Mg2Ca2PAsI2 in No. 10 by N12 (remark: doubtful: it includes the strain energy of another functional's geometry) => energy of mixing from Ca4PAsI2 and Mg4PAsI2 in the P2/m structure 2.851 meV/atom